compound	symmetry	case	functional	result
La3CeCu2O8	Amm2	-	PBEsol	longest distance from Ce to its first shell of neighbours 2.257 Å
cerium monosilicide (CeSi)	Pnma	+1.6% uniaxial strain along [010]	PBEsol	longest distance from Ce to its first shell of neighbours 3.148 Å; mean transverse strain -0.464 %